Computed values

r2SCAN ΔSCF on r2SCAN+rVV10 geometries gives an N atom (in C7H13HfN2; bonded to 2 H and Hf; accepting an H bond from O) of the adsorbed product of the step O-Hf(C5H5)(NMe2)2* + NH3 → O-Hf(C5H5)(NH2)(NMe2)* + HNMe2 (earlier: HfCp(NMe2)3 binds at O-H and loses NMe2 as HNMe2) on SiO2(101) (α-cristobalite, single SiOH: 4.9 nm⁻²) (adsorbed at an areal density of 0.61/nm²) (remark: not checked against measurements; the product may have lower forms) a ΔBE(N 1s) vs. gas-phase NH3 (reference N bonded to 3 H) of -1.72 eV, a N 1s BE shift, initial-state part (reference: N bonded to 3 H in gas-phase NH3) of 0.64 eV and a N 1s BE shift due to final-state effects, referenced to N with 3 bonded H neighbors in NH3 vapor of -2.36 eV.